Simulation summary

When Zn_Al substitutional defect at a 30° Shockley partial with As core in aluminum arsenide (AlAs) (F-43m) (Burgers vector 1/6⟨112⟩, line along ⟨110⟩, glide plane (111), core structure: glide set, with its core atoms paired along the line, one defect per 16.1 Å of line) is calculated with r²SCAN, the distance between Zn and its closest neighboring atom at the core, charge -1 is 2.46 Å, the Löwdin atomic charge of Zn at the dislocation core (defect charge state -1) is 1.25 e, the distance of the lowest-energy site from the dislocation core centre, charge state -1 is 1.9 Å and the excess Voronoi volume, in the undecorated dislocation core, of the lowest-energy site for defect charge -1 is 7.8 %.